Task: estimate the r²SCAN result for epsilon-NiIn.
Answer: V/N 17.0 Å³/atom